hybrid DFT (HSE06) gives Zr₃AlC₂ MAX phase a density of states within about 0.4 eV of the Fermi level of 0.217 states/eV per atom.

DFT-PBEsol predicts that a neutral vacant Se site in a sheet of Ta₂MoS₅Se (supercell size: 36 atoms) has a density of states within about 0.4 eV of the Fermi level of 0.463 states/eV per atom.

v2-sregTM predicts that cubic perovskite BaNbO3 (Pm-3m) (remark: doubtful: the k-mesh, or the interpolation on it, may be too coarse) has a density of states within about 0.4 eV of the Fermi level of 0.296 states/eV per atom.

hybrid DFT (HSE06) gives a neutral vacant P site (next to 6 Hf and 3 Rh) in HfRhP (P31m) (supercell size: 27 atoms) a density of states within about 0.4 eV of the Fermi level of 0.366 states/eV per atom.